Simulation summary

formula & space group & case & theory & remark & result \\
\hline
hydroxylated ($\bar{1}$11) face of monoclinic-phase HfO$_{2}$ bearing 2.3 terminal and 2.3 bridging OH groups per square nanometer & - & adsorbed product of the step O-H* + Cu(hfac)(vtms) → O-Cu(vtms)* + Hhfac (vtms = vinyltrimethylsilane), surface coverage 0.76 nm⁻² & r2SCAN on r2SCAN+rVV10 geometries & the product may have lower forms & adsorbate-induced VL shift vs. the surface before adsorption -0.48 eV \\
the gas-phase protolysis Mo(NH2)Cl4 + NH3 → Mo(NH2)2Cl3 + HCl & - & - & ωB97X-D3(BJ) & - & entropy of the doublet transition state relative to the separated reactants at 298 K and 1 bar -155.6 J/(mol K); ΔE$_{ZPE}$ (doublet TS minus separated reactants) -2.5 kJ mol⁻¹ \\
aqueous cleavage of the Si-O bond of Si(OSiH3)2(O⁻)-OSiH3 (a cluster model of SiO2 in an alkali) by H3PO4 & - & 3 extra explicit H2O, [etchant] = 1 M, associative pathway & LC-ωPBE-D3(BJ)/SMD//B3LYP-D4 & this method missed its lab check; the change with temperature is unreliable & base-10 logarithm of the per-bond Eyring rate in s⁻¹ at 80 °C and an etchant concentration of 1 mol L⁻¹ 4.4; base-10 logarithm of the per-bond Eyring rate in s⁻¹ at 160 °C and an etchant concentration of 1 mol L⁻¹ 5.8 \\
amorphous mixed oxide of indium, gallium and zinc in the atomic proportions 1:3:6 & - & In atom (with a share of the trapped electrons; neighbours O at 2.18, 2.18, 2.28 and 2.34 Å; nearest metal In at 3.16 Å; 2.04 Å from the defect) at an O vacancy (charge 0; the missing O was bonded to 3 In and 1 Zn; nearest metals In at 2.0 Å, Zn at 2.4 Å, In at 2.5 Å, In at 2.5 Å and In at 3.0 Å) & r2SCAN & such values missed their lab check, which had only other elements; a learned potential made the glass; it may ionize in a larger cell; the sign means little, as η is near 1 & ¹¹⁵In C_Q 182 MHz; electric field gradient asymmetry parameter 0.93 \\
O_i near the a-HfO$_{2}$/a-InGaZnO$_{4}$ interface & - & amorphous InGaZnO$_{4}$ layer, 4.5 Å away from interface 2, bonded to 2 oxygen when the charge is +2, and to 1 indium and 2 zinc when it is -2 & HSE06 & one site in one model & net spin moment, q = 0 0.00 μ_B; nearest-neighbour distance of the O atom (O–O), q = 0 1.454 angstrom; atomic charge of O in the intrinsic atomic orbital basis, charge state 0 -0.55 e \\
ruthenium monoaluminide & Pm$\bar{3}$m, No. 221 & Hf diffusion via vacancies, starting pair Hf_Ru–V_Ru, lowest pair with Hf at Al's site, elemental or spontaneous-vacancy rich limits, no competing compounds & r2SCAN & this method missed its lab check; an upper bound; diffusion in real samples may be far faster & E$_{a}$ for diffusion, equilibrium c$_{v}$, Ru-rich 3.92 eV; E$_{a}$ for diffusion, equilibrium c$_{v}$, Al-rich 2.50 eV \\
substitutional Cl on the O site in amorphous Ga-Zn-O (Ga:Zn = 5:1) & - & in place of an O atom that had three Ga neighbors at 1.86, 1.86 and 1.95 Å, Fermi level at the bottom of the conduction band, with 1/2 Cl$_{2}$ and 1/2 O$_{2}$ as references & r2SCAN & a learned potential made the glass; not checked against measurements; one site in one model; the ion has left its site, so it's more like an interstitial near a neutral vacancy & formation energy in charge state -1 2.04 eV \\
isolated Pd adatom on Mg(0001) & - & - & PBEsol & the same calculation in r2SCAN+rVV10 missed its lab check on metal adatoms & E$_{b}$ of the adatom relative to the free atom (negative = bound) -4.147 eV \\
carborundum & P6$_{3}$mc, No. 186 & mode I cleavage on (10$\bar{1}$0), 6H polytype, a cut that shares one atomic plane's atoms between the two sides, with Si and C outermost on both sides & r2SCAN & this cut was chosen for its relaxed work, and a flat one may break fewer bonds & traction at a rigid opening displacement of 0.15 Å 33.9 GPa; traction at a rigid opening displacement of 0.3 Å 50.3 GPa; traction at a rigid opening displacement of 0.45 Å 56.4 GPa; traction at a rigid opening displacement of 0.54 Å 57.2 GPa; traction at a rigid opening displacement of 0.6 Å 57.0 GPa; traction at a rigid opening displacement of 0.8 Å 53.4 GPa \\
cubic Sc2O3 & Ia-3 & interstitial Ru & HSE06 & a lower state may be missing; less sure for a partly filled d or f shell; the host's gap may be too narrow; this method missed its lab check & ε(2+/3+) − E$_{v}$ 1.51 eV; E$_{c}$ − ε(2+/3+) 4.20 eV; ε(+/2+) − E$_{v}$ 4.05 eV; E$_{c}$ − ε(+/2+) 1.67 eV; ε(0/+) − E$_{v}$ 4.62 eV; E$_{c}$ − ε(0/+) 1.09 eV \\
clean (110)-oriented GaAs surface & - & C atom (bonded to 3 H and N; one of 6 alike) of intact adsorbed SiH(NMe2)3, surface coverage 0.74 nm⁻² & PBEsol ΔSCF on r2SCAN+rVV10 geometries & not checked against measurements & ΔE$_{B}$(C 1s) relative to gas-phase 3DMAS (C bound to 3 H and N) 0.00 eV \\
amorphous mixed oxide of indium, gallium and zinc in the atomic proportions 5:1:6 & - & O atom (bonded to 2 In and 2 Zn; 3.17 Å from the defect) at an O vacancy holding one H (charge +1; as H on metal; the missing O was bonded to 2 In and 2 Zn; nearest metals Zn at 1.7 Å, In at 2.0 Å, In at 2.6 Å, Zn at 2.8 Å and Zn at 3.0 Å) & HSE06 on r2SCAN geometries & such values missed their lab check; a learned potential made the glass & ¹⁷O NMR quadrupolar coupling parameter C_Q -2.09 MHz \\
a free-standing (001) film of 6 cation layers cut from polar orthorhombic (Pca21) ZrO2 & - & polar axis c, 1×2 cell, with 3 × (F⁻ added on the positive face and O replaced by F on the negative face) per 53 Å² cell & HSE06 on r2SCAN+rVV10 geometries & not checked against measurements; includes the effect of the field from its faces' net charge; it may have no barrier to the lower form; rough, as the bare film leaves this phase; only metastable & reaction energy per pair of surface charges added to the bare film, consuming HF and releasing H$_{2}$O (negative = favorable) -1.995 eV \\
β-gallium sesquioxide & C2/m, No. 12 & nearest-neighbor Li$_{\mathrm{Ga}}$–Cl$_{\mathrm{O}}$ pair, charge 0, spin 1/2, on the Ga site with 4 O at a mean 1.84 Å and the O site with 3 Ga at a mean 1.91 Å, about C1 symmetry, nucleus: Cl with 1 Li at 2.27 Å and 2 Ga at 2.33 to 2.35 Å, part of the defect, 3.01 Å from the atom with the most spin & r2SCAN on HSE06 geometries & - & ³⁵Cl NQCC 16.3 MHz; net spin within the atom's Voronoi cell 0.014 electrons \\
Ti-site Mg in amorphous Ru$_{50}$Ti$_{50}$ & - & site-averaged & r2SCAN & a learned potential made the glass & atoms-in-molecules (AIM) charge on Mg 1.55 e; volume of the Bader basin of Mg 5.1 Å3; m_Mg 0 μ_B; nearest-neighbor distance of Mg 2.57 angstrom \\
gas-phase ion-pair formation e⁻ + TeH(NHtBu) → TeH⁻ + NHtBu⁺ (rearranged) + e⁻ & - & - & B2GP-PLYP-D3(BJ)//ωB97X-D3(BJ) & not checked against measurements & thermodynamic energy threshold E$_{thr}$ at 0 K 4.93 eV \\
chlorinated rutile TiO2(110), with 2.6 terminal Cl and 2.6 bridging Cl per nm² & - & etch step *TiCl2 + *O + HF(g) + H2O(g) → *TiCl2-F + *O-H + H2O(g), where F is shared with Ti (HF splitting its H-F bond over TiCl2 and O, with H2O as the proton's relay), at a site where one Ti atom starts bonded to O at 1.83, O at 1.84, O at 1.96, O at 2.01, Cl at 2.47, Cl at 2.50 Å, 1.15 nm² cell & RPBE//r2SCAN+rVV10 & not checked against measurements; a barrierless path may exist; a higher saddle may lie on the way; includes the strain of a crowded layer; sensitive to the slab's thickness; the barrier may be largely the molecule's release from another site; the saddle covers only a later part of the step & activation energy from the adsorbed state 0.78 eV; E$_{TS}$ relative to the separated reactants 0.13 eV \\
β-Si$_{3}$N$_{4}$(0001) with 6.0 NH$_{2}$/nm² and 6.0 NH/nm² & - & band of the umbrella of CH3 bonded to N (2 modes per cell) at the reacting site after the step N-Hf(NH2)(NMe2)2* + NH3 → N-Hf(NH2)2(NMe2)* + HNMe2 (earlier: Hf(NMe2)4 binds at N-H and loses NMe2 as HNMe2, then NH3 replaces the grafted group's NMe2 with NH2, releasing HNMe2), supercell cross-section 1.5 nm² & rev-vdW-DF2 & not checked against measurements; the product may have lower forms & IR intensity per cell from the dynamic dipole normal to the surface 0.3 km/mol \\
wurtzite ZnS with 8.33% Ca on the cation sublattice & - & fully relaxed, one Zn$_{44}$Ca$_{4}$S$_{48}$ SQS, lowest unconstrained polarization switching pathway found for 48 f.u. & r2SCAN+rVV10 & not checked against measurements & switching barrier E$_{b}$ 73.5 meV per formula unit \\
amorphous gallium zinc oxide with an atomic Ga:Zn ratio of 1:5 & - & O atom (bonded to 4 Zn; 3.02 Å from the defect) at an O vacancy (charge 0; the missing O was bonded to 1 Ga and 2 Zn; nearest metals Ga at 1.5 Å, Zn at 1.5 Å, Zn at 2.2 Å, Zn at 3.2 Å and Zn at 3.6 Å) & LAK on r2SCAN geometries & such values missed their lab check; a learned potential made the glass & ¹⁷O NMR quadrupolar coupling parameter C_Q 3.59 MHz \\
unfunctionalized AlN(10$\bar{1}$0) & - & ordered monolayer of the carboxylic acid C7H6O2 (R-COOH → RCOO* + H*, R = phenyl, H* on a surface anion), molecular coverage 4.32 nm⁻², 2 per periodic cell & rev-vdW-DF2 & not checked against measurements & reaction energy per molecule relative to the uncoated surface and gas-phase molecules (negative = favorable) -4.30 eV; grafting energy per unit area from the vapour onto the ungrafted surface (negative = favourable) -18.6 eV/nm² \\
gallium monophosphide & - & nearest-neighbor H$_{\mathrm{i}}$–Te$_{\mathrm{P}}$ pair, charge +1, spin 1/2, about Cs symmetry, nucleus: P with 1 H at 1.50 Å and 4 Ga at 2.36 to 2.62 Å, 2.62 Å from the atom with the most spin & HSE06 & this charge is never the stable one; the isotropic part lacks core polarization & ³¹P isotropic hyperfine interaction a$_{iso}$ 82.0 MHz; b(³¹P) (A∥ = a + 2b) -13.0 MHz \\
superlattice of alternating (001) layers of perovskite BaTiO$_{3}$ and BaZrO$_{3}$ & - & 2 and 2 cation planes in turn, stress-free, space group Pnc2, pseudocubic axes a ≤ b, single domain at 0 K and fixed strain & r2SCAN+rVV10 with PBEsol's Born charges and ε∞ & this method missed its lab check; the cell is polar, so this may be a frozen ferroelectric's response & lowest principal value of the static dielectric constant κ 28.1; middle principal value of the diagonalised static permittivity tensor 33.6; static dielectric constant ε$_{s}$ (largest principal component) 55.1 \\
amorphous indium zinc oxide with an atomic In:Zn ratio of 1:5 & - & Zn atom (bonded to 4 O; 3.67 Å from the defect) at an O vacancy (charge +2; the missing O was bonded to 4 Zn; nearest metals Zn at 1.9 Å, Zn at 2.2 Å, Zn at 2.5 Å, Zn at 2.5 Å and Zn at 3.3 Å) & r2SCAN & such values missed their lab check; a learned potential made the glass; the sign means little, as η is near 1 & ⁶⁷Zn NQCC (C_Q) 17.6 MHz; electric field gradient asymmetry parameter 0.94 \\